Task: estimate the r²SCAN+rVV10 result for an F atom (bonded to Ge; accepting an H bond from O; one of 3 alike) of intact adsorbed GeF4 on (101)-oriented α-cristobalite SiO₂ with a single-silanol surface concentration of 4.9 × 10¹⁴ cm⁻² (at a coverage of 0.61/nm²) (remark: at best metastable, as a reacted form is lower).
Answer: bond length F-Ge 1.72 Å, hydrogen-bond length from H to its acceptor (accepted from O) 2.11 Å and height above the adsorbate-free surface's top heavy atom 1.0 Å

Q: What does r²SCAN+rVV10 give for a surface F atom (bonded to 2 Ge; 0.7 Å below the surface's top heavy atom; one of 6 alike) of surface-fluorinated rutile GeO₂(110) (5.6 F_t and 5.6 F_br per nm²)?
A: The bond length F-Ge is 1.92 Å.